In2S3 in C2/m / DFT-PBEsol / ΔHf: -0.56 eV/atom; vs measured: In2S3 (I41/amd): formation enthalpy = -82.8 kcal/mol (Knudsen mass spectrometry)
Y₂AgF₈ in C2/m / DFT-r2SCAN / ΔHf: -3.53 eV/atom
TaNbCo₁₀ in C2/m / rVV10 (remark: doubtful: it includes the strain energy of another functional's geometry) / ΔHf: -0.08 eV/atom
Sr3OS2 in P-3m1 / MS2 (remark: doubtful: it includes the strain energy of another functional's geometry) / ΔHf: -2.39 eV/atom
BaSrZnB2O6 in Cm / r2SCAN+D3(BJ) / ΔHf: -2.77 eV/atom
Zr₂AuAg in P4/mmm / AM05 / ΔHf: -0.28 eV/atom
Ti3Si3Mo2Ru4 in I4/mmm / r2SCAN+SOC / ΔHf: -0.68 eV/atom
PbB2ZrO6 in R-3 / SevenNet-l3i5 (machine-learned potential) / ΔHf: -2.49 eV/atom
stannite Cu₂HgSiTe₄ in I4̄2m / DFT-PBEsol / ΔHf: -0.08 eV/atom
RhNi₂Al₃ in P4/mmm / r2SCAN-L / ΔHf: -0.79 eV/atom
Mg₅Se₂Te₃ in R3m / MACE-MPA-0+D3(BJ) (machine-learned potential) / ΔHf: -0.97 eV/atom
Zn₅S₂Se₃ in R3̄m / DFT-PBEsol / ΔHf: -0.46 eV/atom
Cu₂TlGaSe₄ in I4̄2m / WC (remark: doubtful: it includes the strain energy of another functional's geometry) / ΔHf: -0.32 eV/atom
LiCdP in P6₃mc / optPBE-vdW / ΔHf: -0.43 eV/atom
Cs₂Mg₂PAs in P4mm / SCAN (remark: doubtful: it includes the strain energy of another functional's geometry) / ΔHf: -0.79 eV/atom
Pb₃SnSe₄ in Cmmm / TM / ΔHf: -0.53 eV/atom
FrInTe₂ in P6₃/mmc / DFT (LDA) / ΔHf: -0.56 eV/atom
LuWN₃ in R3c / DFT-r2SCAN / ΔHf: -1.14 eV/atom
TiFeIrZn in F4̄3m / MACE-MPA-0 (machine-learned potential) / ΔHf: -0.41 eV/atom
Na2LiInBr6 in R3 / DFT-r2SCAN / ΔHf: -1.58 eV/atom
Ba2FeO2F2 in I4/mmm / DFT-r2SCAN / ΔHf: -2.95 eV/atom
FeCu₂Al₄ in I4/mmm / DFT-r2SCAN / ΔHf: -0.18 eV/atom
HfZrB₂ in P4/mmm / optB88-vdW (remark: doubtful: it includes the strain energy of another functional's geometry) / ΔHf: -0.47 eV/atom
L12 CrPd₃ in Pm3̄m / PET-OMat-S (machine-learned potential) / ΔHf: -0.09 eV/atom